Compound  Symmetry  System  Theory  Result
Nb2TaAu2  I4/mmm  -  PBEsol  computed band gap 0.00 eV
intermetallic LaCoGa6  P4/mmm  -  PBEsol  bulk modulus 94 GPa
Ge2 Se5 Sn4 Te1  P3m1  -  PBEsol  energy of formation -0.34 eV per atom
intermetallic ScTiMn4  F-43m  spins tetrahedral  WC  density of states within about 0.2 eV of the Fermi level 1.487 states/eV per atom; largest spin moment on one atom 0.005 μB
intermetallic TaMo3Ru10Co2  I4/mmm  at 2.5 GPa  N12  volume 13.5 Å³ per atom
S1 Sn3 Te5  P3m1  -  HSE06+D3(BJ)  density of states within about 0.2 eV of the Fermi level 0.430 states/eV per atom
strontium molybdenum fluoride (SrMoF6)  R-3m  -  PBEsol  computed band gap 0.00 eV
intermetallic Co3Cu2  R-3m  -  MACE-MPA-0 (machine-learned potential)  shear modulus (Hill average) 72.72 GPa; Young's modulus (Hill average) 190.1 GPa; elastic constant C11 291.1 GPa; elastic constant C12 117.8 GPa; elastic constant C13 85.87 GPa; elastic constant C33 313.4 GPa